Computed values

When half-Heusler TiRhBi is calculated with WC, the mean electron mass is 0.68 electron masses.
We ran PBEsol on Li4AgAu3Te4 in C2/m and found that its mean electron mass is 0.22 electron masses.
When Ba2 La4 O7 S1 in R3m, #160 is calculated with PBEsol, the mean electron mass is 0.98 electron masses.
We ran TASK on Al1 In1 K2 O4 in P2/m, #10 and found that its mean electron mass is 0.44 electron masses.
When Br4 Fr1 K3 in Cmmm, #65 is calculated with r²SCAN, the mean electron mass is 0.38 electron masses.
When Mg3 O8 Ti2 Zn1 in R-3m, #166 is calculated with r²SCAN (remark: doubtful), the mean electron mass is 4.25 electron masses.
When Ag2 Hg1 Se4 Sn1 in I-42m, #121 is calculated with HISS, the mean electron mass is 0.09 electron masses.
When Cd3 In6 O12 Sr1 Te1 in R3m, #160 is calculated with r²SCAN, the mean electron mass is 0.23 electron masses.
When As2 S1 Sn2 Te4 in P-3m1, #164 is calculated with HSE06, the mean electron mass is 0.12 electron masses.
When Cl6 Ga1 Mg1 Tl1 in P312, #149 is calculated with LDA, the mean electron mass is 1.02 electron masses.
When KIBr in C2/m is calculated with r²SCAN, the mean electron mass is 0.98 electron masses.
We ran HISS+SOC on In4Ge2TeS in I-4 and found that its mean electron mass is 0.05 electron masses.
We ran r²SCAN on Ge1 K2 Mg1 Te4 in I-42m, #121 and found that its mean electron mass is 0.39 electron masses.
We ran LDA on CsAg2YCl6 in R-3 and found that its mean electron mass is 0.43 electron masses.
We ran rMGGAC on Hf1 O8 Si1 Sn2 in I-4m2, #119 and found that its mean electron mass is 0.35 electron masses.
When Al4 As2 P1 Sb1 in I-4, #82 is calculated with r²SCAN, the mean electron mass is 0.29 electron masses.